Formula, Space group, Functional, Result
orthorhombic NiCuGa6, Cmmm, r2SCAN, resistivity times mean free path along worst axis 16.2 ×10⁻¹⁶ Ω m²
tetragonal V8Mo, I4/mmm, r2SCAN, resistivity times mean free path along worst axis 11.0 ×10⁻¹⁶ Ω m²
MoCr3B4, Imm2, r2SCAN, resistivity times mean free path along worst axis 26.1 ×10⁻¹⁶ Ω m²
MgZn3Al2, C2/c, r2SCAN, resistivity times mean free path along worst axis 8.98 ×10⁻¹⁶ Ω m²
B27 FeB, -, r2SCAN, resistivity times mean free path along worst axis 24.3 ×10⁻¹⁶ Ω m²
tetragonal YScAg2, P4/mmm, r2SCAN, resistivity times mean free path along worst axis 15.7 ×10⁻¹⁶ Ω m²
orthorhombic Ba3Rh3Sn, Cmcm, r2SCAN, resistivity times mean free path along worst axis 115 ×10⁻¹⁶ Ω m²
LiEu2H4, I4/mmm, r2SCAN, resistivity times mean free path along worst axis 33.7 ×10⁻¹⁶ Ω m²; spin polarisation of current 100 %
tetragonal Pt5AlSn, P4/mmm, r2SCAN, resistivity times mean free path along worst axis 22.4 ×10⁻¹⁶ Ω m²
tetragonal La5Ir2AuIn2, P4/mbm, r2SCAN, resistivity times mean free path along worst axis 45.2 ×10⁻¹⁶ Ω m²
AgIn4SnSe8, R3m, r2SCAN+rVV10, resistivity times mean free path along worst axis 71.0 ×10⁻¹⁶ Ω m²
orthorhombic Pt3AuO6, Cmmm, r2SCAN, resistivity times mean free path along worst axis 82.2 ×10⁻¹⁶ Ω m²; spin polarisation of current -42 %
monoclinic La3AgGa3, C2/m, r2SCAN, resistivity times mean free path along worst axis 66.5 ×10⁻¹⁶ Ω m²
orthorhombic Y3Ni2Sn2, Immm, r2SCAN, resistivity times mean free path along worst axis 67.0 ×10⁻¹⁶ Ω m²
tetragonal WCo2Ni, I4/mmm, r2SCAN, resistivity times mean free path along worst axis 15.0 ×10⁻¹⁶ Ω m²
orthorhombic MgAuZn2, Pmmn, r2SCAN, resistivity times mean free path along worst axis 16.0 ×10⁻¹⁶ Ω m²
hexagonal La2CuZnSi2, P-6m2, r2SCAN, resistivity times mean free path along worst axis 103 ×10⁻¹⁶ Ω m²; spin polarisation of current 13 %
tetragonal ScAu4Zn3, P4/mmm, r2SCAN, resistivity times mean free path along worst axis 11.0 ×10⁻¹⁶ Ω m²
tetragonal Zn5Ga2, I4/mmm, r2SCAN, resistivity times mean free path along worst axis 8.65 ×10⁻¹⁶ Ω m²
orthorhombic BaSrMg, Pnma, r2SCAN, resistivity times mean free path along worst axis 44.6 ×10⁻¹⁶ Ω m²; spin polarisation of current -4 %
orthorhombic Sr2Pd5As3, Ibam, r2SCAN, resistivity times mean free path along worst axis 41.4 ×10⁻¹⁶ Ω m²
orthorhombic LaAg7Al5, Imm2, r2SCAN, resistivity times mean free path along worst axis 22.1 ×10⁻¹⁶ Ω m²
orthorhombic LaRhZn2, Cmcm, r2SCAN, resistivity times mean free path along worst axis 30.5 ×10⁻¹⁶ Ω m²
triclinic Fe2RhIr6, P-1, r2SCAN, resistivity times mean free path along worst axis 16.6 ×10⁻¹⁶ Ω m²
Y2RhGe3, Pmm2, r2SCAN, resistivity times mean free path along worst axis 30.8 ×10⁻¹⁶ Ω m²
orthorhombic Mg2Pd5Si3, Cmc2_1, r2SCAN, resistivity times mean free path along worst axis 36.8 ×10⁻¹⁶ Ω m²
Pt9Sn2Bi, P4/mmm, r2SCAN, resistivity times mean free path along worst axis 52.9 ×10⁻¹⁶ Ω m²
monoclinic Y4As2PS, P2/m, r2SCAN, resistivity times mean free path along worst axis 26.4 ×10⁻¹⁶ Ω m²
BaAuSb, P-6m2, r2SCAN+rVV10, resistivity times mean free path along worst axis 254 ×10⁻¹⁶ Ω m²
orthorhombic Sr3MgIn2, Cmmm, r2SCAN, resistivity times mean free path along worst axis 17.1 ×10⁻¹⁶ Ω m²
hexagonal Nb2FeSi3, P6_3/mmc, r2SCAN, resistivity times mean free path along worst axis 30.0 ×10⁻¹⁶ Ω m²
orthorhombic Mg2NiRuSb2, Ibam, r2SCAN, resistivity times mean free path along worst axis 26.2 ×10⁻¹⁶ Ω m²